LaYAgZn [F-43m], (110) surface, 7.7 Å film / DFT-HSE06 / density of states within about 0.2 eV of the Fermi energy: 0.873 states/eV per atom
L12 Fe3Ga / optB88-vdW / density of states within about 0.4 eV of the Fermi energy: 0.703 states/eV per atom / spin polarization around the Fermi energy: -21.34 % / maximum site-projected spin moment: 2.323 μB; vs expt.: Fe3Ga (Fm-3m): ordered moment = 1.5 μB (for Fe, 298 K, site A)
BiLa2O4SbTe2 [Amm2] / RS-DDH / calculated E_gap: 1.25 eV
Al3Ga4Sb7 [P1], Zn substituting for Al (Zn_Al) (site 1 of 2), 1 in 6 / DFT-HSE06 / calculated largest energy gap near the Fermi level: 1.045 eV / calculated E_gap (HOMO-LUMO): 0.000 eV
ScCoZn [P31m] / DFT-PBEsol / density of states within about 0.4 eV of the Fermi energy: 0.755 states/eV per atom
CaCdCs2I6(10-10) surface [P-3m1], 21.4 Å film / DFT (LDA) / ionization energy: 5.68 eV
NbSeBr3 [P2/c], neutral Nb vacancy, 40-atom cell / HSEsol / calculated largest energy gap near the Fermi level: 1.010 eV / calculated E_gap (HOMO-LUMO): 1.010 eV / cell spin magnetic moment: 1 μB / maximum site-projected spin moment: 0.377 μB
GaRh2SiY(100) surface [P4/nmm], 4.1 Å film / r2SCAN+SOC / density of states within about 0.2 eV of the Fermi energy: 0.410 states/eV per atom